Computed values

r²SCAN gives PrAgSb2 (P4/nmm) (remark: 4f moments left out) a total magnetic moment per atom of 0.00 μ_B/atom. r²SCAN+rVV10 gives Cs2KBiCl6 (R-3) a formation energy per atom of -1.95 eV/atom.